We ran DFT-PBEsol on Ca₂AgGa in No. 123 and found that its elastic constant C33 is 64.82 GPa, its elastic constant C44 is 33.54 GPa, its Drude plasma energy (mean over directions) is 5.804 eV, its Drude plasma energy (in the basal plane) is 5.908 eV, its Drude plasma energy (along c) is 5.590 eV and its resistivity times mean free path, ρλ (mean over directions) is 10.68 10⁻¹⁶ Ω m².